Ga4GeSb2Te (I-42m), Si on Ga's site, in the growth that favours it most | r2SCAN+rVV10 with HSE06 band edges (remark: further charges may be stable) | formation energy with Fermi level in mid gap: 1.12 eV
C6H5Br3Se (C2/c), (110) surface, ending in H over H2Br2 | r2SCAN+rVV10 | surface energy: 0.13 J/m2
α-quartz SiO2, F-C pair (F_i–C_O) | HSE06 (remark: C_O–F_i(-3) can rearrange into a lower defect; C_O–F_i(-3) may not be converged; C_O–F_i can rearrange into a lower defect; F_i can rearrange into a lower defect) | binding energy (positive if they attract) (Fermi level at the conduction band's bottom): -0.83 eV
scheelite-type LuVO4 (I41/a) | r²SCAN | calculated band gap: 2.94 eV; vs expt.: LuVO4 (I41/amd): band gap 3.8 eV (single crystal)
LaAlGe(112) surface (I41md, #109), Ge-terminated, with La beneath | r²SCAN | work function: 3.76 eV
CeAu2In (Fm-3m), (100) surface, ending in CeIn over 2 Au | r²SCAN | work function: 3.15 eV
La5NiGa2 (Pbam), (110) surface, ending in half a plane of Ni over La | r²SCAN | tensile surface stress averaged over directions: 0.8 N/m
Y5Si3C (P63/mcm), (10-10) surface, ending in Si over Y | r²SCAN | tensile surface stress averaged over directions: 0.3 N/m